| Formula | System | Functional | Remark | Result |
|---|---|---|---|---|
| Zr–O bond-breaking reaction between HF2⁻ and Zr(OH)3-OSi(OH)3 (zirconium silicate in the cluster approximation) under aqueous conditions | 3 additional explicit water molecules, 1 M etchant, pathway in which the metal first binds the incoming group | LC-ωPBE-D3(BJ)/SMD//B3LYP-D4 | this method missed its lab check; includes the metal's uptake of water; the metal may hold too few waters; forms with a further bridge, which can be much lower, were left out | ΔG of INT3 vs. separated reactants (bond intact, new ligand other than H2O on the metal, 25 °C) -71.9 kJ/mol; fourth transition-state free energy with respect to infinitely separated reactants (zirconium–oxygen bond cleavage, 25 °C) -48.1 kJ/mol; Gibbs free energy of the product complex relative to the separated reactants at 25 °C -76.7 kJ/mol |
| aqueous reaction of H3PO4 with Si(NH2)3–NHSiF3 (a molecular model of silicon nitride) to cleave the Si–N linkage | 3 added explicit waters, c(etchant) = 1 mol/L, along the associative path | ωB97M-V/C-PCM//B3LYP-D4 | this method missed its lab check | Gibbs free energy of the third intermediate (adduct) relative to the separated reactants at 25 °C 7.1 kJ/mol; fourth transition-state free energy with respect to infinitely separated reactants (silicon–nitrogen bond cleavage, 25 °C) 2.7 kJ/mol; Gibbs free energy of the product complex relative to the separated reactants at 25 °C -46.9 kJ/mol |
| aqueous reaction of HF with Si(NH2)2(OH)–N(SiH3)2 (a molecular model of silicon nitride) to cleave the Si–N linkage | 3 added explicit waters, c(etchant) = 1 mol/L, along the associative path | ωB97M-V/SMD//B3LYP-D4 | this method missed its lab check | Gibbs free energy of the third intermediate (adduct) relative to the separated reactants at 25 °C -65.1 kJ/mol; G_rel of the 4th intermediate (adduct, 25 °C, separated reactants as reference) 6.0 kJ/mol; free energy of the fifth transition state (hydrogen transfer) with respect to the isolated reactants at 25 °C 9.4 kJ/mol; free-energy difference at 25 °C (fifth intermediate, an adduct, minus separated reactants) -3.3 kJ/mol; Gibbs free energy of TS6 (Si-N bond cleavage) relative to the separated reactants at 25 °C 0.5 kJ/mol; Gibbs free energy of the product complex relative to the separated reactants at 25 °C -67.6 kJ/mol |
| reaction in which OH⁻ cleaves the Ge–N bond of Ge(OH)3-NH2, a model fragment of an oxidised germanium nitride surface, in an aqueous medium | 3 added explicit waters, c(etchant) = 1 mol/L, along the associative path | r2SCAN-D4/SMD//B3LYP-D4 | this method missed its lab check | Gibbs free energy of the third intermediate (adduct) relative to the separated reactants at 25 °C -25.8 kJ/mol; fourth transition-state free energy with respect to infinitely separated reactants (germanium–nitrogen bond cleavage, 25 °C) -19.0 kJ/mol; Gibbs free energy of the product complex relative to the separated reactants at 25 °C -37.5 kJ/mol |
| silicon nitride wet-etch step in which water, aided by NH3, cleaves the Si-N bond of the model cluster Si(NHSiH3)2(OH)-NHSiH3 in aqueous solution | 3 added explicit waters, c(etchant) = 1 mol/L, along the associative path | ωB97M-V/C-PCM//B3LYP-D4 | this method missed its lab check | Gibbs free energy of the third intermediate (adduct) relative to the separated reactants at 25 °C 41.8 kJ/mol; Gibbs free energy of the product complex relative to the separated reactants at 25 °C -7.3 kJ/mol |
| breaking of the Zr-O bond in a cluster model of ZrO2, Zr(OH)3-OZr(OH)3, on reaction with H3PO4 in the aqueous phase | 3 additional explicit water molecules, 1 M etchant, pathway in which the metal first binds the incoming group | LC-ωPBE-D3(BJ)/SMD//B3LYP-D4 | this method missed its lab check; includes the metal's uptake of water; the metal may hold too few waters; forms with a further bridge, which can be much lower, were left out | ΔG of INT3 vs. separated reactants (bond intact, new ligand other than H2O on the metal, 25 °C) -104.3 kJ/mol; Gibbs energy of the fourth intermediate relative to the separated reactants (with the bond whole and a new group other than water on the metal, 25 °C) -123.6 kJ/mol; Gibbs free energy at 25 °C of the fifth transition structure (breaking Zr–O bond) referenced to the infinitely separated reactants -55.0 kJ/mol; Gibbs free energy of the product complex relative to the separated reactants at 25 °C -92.3 kJ/mol |
| aqueous cleavage of the In-O bond of In(OH)2(H2O)-OZn(OH)(H2O)2 (a cluster model of an oxide of In, Ga, Zn or Sn, such as IGZO or ITO) by H2O2 (keeping its O-O bond) | 3 additional explicit water molecules, 1 M etchant, pathway in which the metal first binds the incoming group | r2SCAN-D4/SMD//B3LYP-D4 | this method missed its lab check; includes the metal's uptake of water; the metal may hold too few waters; forms with a further bridge, which can be much lower, were left out | ΔG of INT3 vs. separated reactants (bond intact, new ligand other than H2O on the metal, 25 °C) 2.7 kJ/mol; fourth transition-state free energy with respect to infinitely separated reactants (indium–oxygen bond cleavage, 25 °C) 22.9 kJ/mol; Gibbs free energy of the product complex relative to the separated reactants at 25 °C 3.7 kJ/mol |
| aqueous reaction of HF with SiF3–NHSiH3 (a molecular model of silicon nitride) to cleave the Si–N linkage | 3 added explicit waters, c(etchant) = 1 mol/L, along the associative path | r2SCAN-D4/SMD//B3LYP-D4 | this method missed its lab check | Gibbs free energy of the third intermediate (adduct) relative to the separated reactants at 25 °C -51.4 kJ/mol; Gibbs free energy of TS4 (Si–N cleavage and H transfer) relative to the separated reactants at 25 °C -10.7 kJ/mol; Gibbs free energy of the product complex relative to the separated reactants at 25 °C -65.3 kJ/mol |
| the aqueous cleavage of the Si-N bond of Si(NH2)2(OH)-NHSiH3 (a cluster model of silicon nitride) by H2SO4 | 3 further explicit waters, etchant at 1 mol/L, its parts already together, associative path | ωB97M-V/C-PCM//B3LYP-D4 | this method missed its lab check | Gibbs free energy of the third intermediate (adduct) relative to the separated reactants at 25 °C -92.9 kJ/mol; G_rel of the 4th intermediate (adduct, 25 °C, separated reactants as reference) -68.9 kJ/mol; Gibbs energy of the fifth transition state relative to the separated reactants (Si-O forms, 25 °C) -47.9 kJ/mol; free-energy difference at 25 °C (fifth intermediate, an adduct, minus separated reactants) -109.2 kJ/mol; Gibbs free energy of TS6 (Si-N bond cleavage) relative to the separated reactants at 25 °C -90.1 kJ/mol; Gibbs free energy of the product complex relative to the separated reactants at 25 °C -121.7 kJ/mol |